First-principles data

ZrV$_{4}$W [F-43m] (at 9 GPa) was studied in HSE06, where its DOS near E$_{F}$ (about ±0.2 eV) equals 1.025 states/eV per atom.
Sr$_{4}$GeS$_{5}$ [I4/mmm] was studied in PET-OMAD-S (machine-learned potential), where its bulk modulus K equals 55 GPa.
Within PBEsol, LiCd$_{2}$InTe$_{3}$Se [Cm] (remark: doubtful) is found to have a mean clamped-ion dielectric constant of 7.830 and a static refractive index n(0) averaged over directions of 2.798.
Within HSE06, BaLaPd$_{2}$Ga$_{2}$ [P-3m1] is found to have a volume per atom of 25.1 Å³/atom.
Ba$_{2}$As [I4/mmm] (+3% biaxial strain in the (100) plane) was studied in optB88-vdW, where its DOS near E$_{F}$ (about ±0.2 eV) equals 0.611 states/eV per atom.
Y$_{2}$Co$_{2}$Cu [Immm] was studied in PBEsol, where its wavenumber of the lowest-lying optical phonon at the Brillouin zone centre (negative if imaginary) equals 117.3 cm⁻¹.
FrLi$_{3}$S$_{2}$ [P-3m1] (-1% biaxial strain in the (10-10) plane) was studied in r2SCAN, where its volume per atom equals 33.3 Å³/atom.
Within PBE0, hexagonal InN (-0.8% uniaxial strain along [11-20]) is found to have a theoretical E$_{gap}$ of 1.35 eV. As measured, unstrained InN (P63mc) has a band gap of 0.69 eV.